Calculated properties

r2SCAN+rVV10 gives MoGa$_{2}$O$_{6}$ (P4$_{2}$/mnm, #136) a bulk modulus K of 226 GPa.

r2SCAN meta-GGA gives L21 AlMnCo$_{2}$ a rigidity modulus of 118 GPa and an E-modulus of 295 GPa.